Computed values

Within r2SCAN+rVV10, a Ta atom (bonded to 5 Cl, and to 4 Al of the surface) of intact adsorbed TaCl5 on bare Al(111) (coverage 0.91 per nm²) is found to have a shortest bond length Ta-Cl of 2.37 Å, a longest bond length Ta-Cl of 2.50 Å, a shortest bond length Ta-Al (to the surface) of 2.74 Å, a longest bond length Ta-Al (to the surface) of 3.13 Å and a height above the adsorbate-free surface's top heavy atom of 2.4 Å.